First-principles data

Within r2SCAN with HSE06 band edges, Pb on Be's site in wurtzite BeO (P63mc) (in the growth that favours it most, with chemical potentials relative to the elements of 0 eV for Pb and -3.46 eV for Be) (remark: not converged with the cell's size; not checked against measurements) is found to have a formation energy at the VBM for charge state +1 of 3.13 eV, a formation energy at the VBM for charge state 0 of 6.90 eV, a formation energy at the VBM for charge state -1 of 14.97 eV, a formation energy at the VBM for charge state -2 of 23.36 eV and an E_form (EF at midgap) of 6.90 eV.

Within transition-state theory with Eckart tunneling on PBE0-D3(BJ)//ωB97X-D3(BJ), the gas-phase conversion of MoO(CH₃O)Cl₃ to MoO(CH₃O)₂Cl₂ via protonolysis by CH₃OH with release of HCl (remark: the same calculation in ωB97M-V missed its lab check on rates) is found to have a log₁₀[k∞(100 °C)/(cm³ molec⁻¹ s⁻¹)] of -14.7, a log₁₀[k∞(200 °C)/(cm³ molec⁻¹ s⁻¹)] of -14.7, a log₁₀[k∞(300 °C)/(cm³ molec⁻¹ s⁻¹)] of -14.6 and a log₁₀[k∞(400 °C)/(cm³ molec⁻¹ s⁻¹)] of -14.5.

Within CCSD(T)//ωB97X-D3(BJ), the gas-phase dissociative electron attachment e⁻ + Ge(vinyl)3 → Ge(vinyl)2 + C2H3⁻ (remark: not checked against measurements) is found to have a thermodynamic threshold energy at 0 K of 1.67 eV.

The band of the antisymmetric deformation of CH3 bonded to N (mixed with the antisymmetric deformation of CH3 bonded to C; 2 modes per cell) at the reacting site after the step Ge-H* + Hf(NEtMe)4 → Ge-NEtMe* + HfH(NEtMe)3 on Ge(100)-(2×1) with the dangling bond of each dimer atom saturated by H (A_cell = 1.3 nm²) was studied in rev-vdW-DF2 (remark: not checked against measurements; the product may have lower forms), where its integrated IR absorption intensity per cell, polarised along the surface normal equals 2.3 km/mol.

a 4-atom Sn cluster on bare ZrN(100) (unreacted with the surface) was studied in r2SCAN+rVV10 (remark: this method missed its lab check), where its energy change on going from the flat-lying to the heaped or upright form equals 0.37 eV.

Within HSE06 + one-dimensional multiphonon theory, the vacancy-Cd pair (V_Ga–Cd_Ga) in α-GaN (total spin moment of 2 μB in the +2 charge state and 1 μB in the +1 charge state) (remark: the same atoms are lower as another defect; the carrier changes its orbital on the way; such values missed their lab check badly, and real capture can be far faster) is found to have a direct multiphonon hole capture cross-section at 300 K, charge state +1 of 2.1e-18 cm², a direct multiphonon hole capture cross-section at 150 K, charge state +1 of 5e-19 cm², a direct multiphonon hole capture cross-section at 450 K, charge state +1 of 3.7e-18 cm², a nonradiative hole capture coefficient at 300 K, direct multiphonon emission, for a centre initially in charge state +1 of 2.1e-11 cm³/s and an activation energy of the hole capture cross section near 300 K for charge state +1 of 0.04 eV.

Within PBEsol, the band of the Si-O stretch of O bonded to Hf and Si (mixed with the Hf-O stretch of O bonded to Hf and Si; one mode per cell) at the reacting site before the step O-HfI3* + H2S → O-HfI2(SH)* + HI (earlier: HfI4 binds at O-H and loses I as HI) on α-cristobalite SiO₂(101) with a single-silanol density of 4.9 nm⁻² (A_cell = 1.6 nm²) (remark: not checked against measurements) is found to have an integrated IR absorption intensity per cell, polarised along the surface normal of 400 km/mol.

Within r2SCAN+rVV10, the band of the N-C stretch of CH2 bonded to C and N (mixed with the rock of CH3 bonded to C; the 2nd highest in wavenumber of 4 such; one mode per cell) at the reacting site after the step Hf(NEtMe)4 → Hf(NEtMe)3* + NEtMe* on pristine β-Si₃N₄(0001) (A_cell = 1.5 nm²) (remark: the product may have lower forms) is found to have an average length of the stretching bonds of 1.509 Å, a Cartesian harmonic force constant k coupling the two atoms along their bond of 13.2 eV/Å² and a contrib. of named motion to band of 34 %.

Within ωB97M-V/SMD//B3LYP-D4, the aqueous cleavage of the Si-O bond of SiF3-OAl(OH)3⁻ (a cluster model of a silicate of Al) by acid hydrolysis with H3O⁺ (with 3 extra explicit water molecules and 1 M etchant, via an associative route) (remark: this method missed its lab check; includes the metal's uptake of water; the metal may hold too few waters; forms with a further bridge, which can be much lower, were left out) is found to have a ΔE_elec of the reactant complex vs. separated reactants of -88.6 kJ/mol, a ΔEel(separated reactants → TS1, Si–O formation + H transfer) of -49.9 kJ/mol, an electronic energy ΔE of the first intermediate (an adduct) with the separated reactants as zero of -104.0 kJ/mol, an electronic energy of the hydrogen-transfer transition state (TS2) referenced to the infinitely separated reactants of -56.1 kJ/mol, an electronic energy ΔE of intermediate 2 (adduct) referenced to the free reactants of -80.7 kJ/mol and an electronic energy ΔE of the third TS (rupture of the Si–O bond) measured from the isolated reactants of -45.8 kJ/mol.

An added F atom (bonded to 2 Si at 1.78 to 1.81 Å with an angle of 157°; at the Si0.75Ge0.25/SiO2 interface at the channel's upper face) at an O vacancy with added F (charge +1; at the Si0.75Ge0.25/SiO2 interface at the channel's upper face) in a stack of HfO2/SiO2 on Si0.75Ge0.25(001) strained to Si was studied in HSE06 (remark: one small model of the interface; the alloy is an ordered stand-in), where its net charge on F from ground-state IAO population analysis equals -0.47 e.

Within PBEsol, layered hexagonal (held flat) ZnO with Hf on 2.08% of the cation sites and compensating vacancies on 2.08% of the cation sites (stress-free, one quasi-random Zn46HfO48 cell) (remark: not checked against measurements) is found to have a ΔE relative to wurtzite of 90.0 meV per formula unit.

Within ωB97M-V/SMD//B3LYP-D4, aqueous F⁻-assisted H₂O₂ oxidation of the Si-Si bond of SiH₂F-SiH₃, a cluster model for silicon (stepwise oxidation mechanism, with 3 additional explicit waters, etchant as a preformed complex at 1 M) (remark: this method missed its lab check) is found to have a free energy of activation ΔG_act (25 °C, max. rise from reactants or any prior minimum, even off-path) of 60.1 kJ/mol and a log10(k_Eyring/s⁻¹) per bond at 25 °C with 1 mol/L pre-associated etchant of 2.3.